Calculations on the band of the Si-O stretch of OH bonded to Si (mixed with the bend of OH bonded to Si; motion of the slab's own bonds; 6 modes per cell) at the reacting site before the step O-H* + HfCp(NMe2)3 → O-Hf(C5H5)(NMe2)2* + HNMe2 on alpha-cristobalite SiO2 (101) surface carrying 4.9 × 10¹⁴ single silanols/cm² (1.6 nm² supercell) with r2SCAN+rVV10 (remark: such values missed their lab check in r2SCAN+rVV10) yield a harmonic wavenumber of the lowest mode in the band of 890 1/cm, a position of the band's highest-lying mode in the harmonic approximation of 956 1/cm, an ω_harm for an E-field along the surface normal of 921 1/cm and an ω_harm (E ∥ surface) of 913 1/cm.